Simulation summary

ordered Sr<sub>0.5</sub>Ca<sub>0.5</sub>Te (space group P4/mmm, tetragonal) by r2SCAN+rVV10 -> rms displacement along one axis at 298 K (Sr) 0.104 Å, rms displacement along one axis at 298 K (Ca) 0.117 Å, rms displacement along one axis at 298 K (Te) 0.104 Å
Cu<sub>6</sub>TiMoSe<sub>8</sub> (space group P-42m, tetragonal) by r²SCAN -> rms displacement along one axis at 298 K (Cu) 0.118 Å, rms displacement along one axis at 298 K (Ti) 0.086 Å, rms displacement along one axis at 298 K (Mo) 0.082 Å, rms displacement along one axis at 298 K (Se) 0.102 Å
KPrSiSe<sub>4</sub> (space group P2<sub>1</sub>, monoclinic) by r2SCAN+rVV10 -> rms displacement along one axis at 298 K (K) 0.172 Å, rms displacement along one axis at 298 K (Pr) 0.115 Å, rms displacement along one axis at 298 K (Si) 0.111 Å, rms displacement along one axis at 298 K (Se) 0.126 Å
Hf<sub>2</sub>Ru<sub>3</sub>Sb<sub>2</sub> (space group R3m, rhombohedral) by r²SCAN -> rms displacement along one axis at 298 K (Hf) 0.059 Å, rms displacement along one axis at 298 K (Ru) 0.057 Å, rms displacement along one axis at 298 K (Sb) 0.060 Å
Rh<sub>3</sub>VS<sub>4</sub> (space group P-43m, cubic) by r²SCAN -> rms displacement along one axis at 298 K (Rh) 0.127 Å, rms displacement along one axis at 298 K (V) 0.089 Å, rms displacement along one axis at 298 K (S) 0.119 Å
CsLi<sub>2</sub>BS<sub>3</sub> (space group Pnma, orthorhombic) by r²SCAN -> rms displacement along one axis at 298 K (Cs) 0.177 Å, rms displacement along one axis at 298 K (Li) 0.149 Å, rms displacement along one axis at 298 K (B) 0.125 Å, rms displacement along one axis at 298 K (S) 0.149 Å
ordered BaTe<sub>0.75</sub>Se<sub>0.25</sub> (space group Cmmm, orthorhombic) by r2SCAN+rVV10 -> rms displacement along one axis at 298 K (Ba) 0.112 Å, rms displacement along one axis at 298 K (Te) 0.111 Å, rms displacement along one axis at 298 K (Se) 0.116 Å
Ba<sub>2</sub>InGaO<sub>5</sub> (space group Imma, orthorhombic) by r²SCAN -> rms displacement along one axis at 298 K (Ba) 0.085 Å, rms displacement along one axis at 298 K (In) 0.070 Å, rms displacement along one axis at 298 K (Ga) 0.068 Å, rms displacement along one axis at 298 K (O) 0.106 Å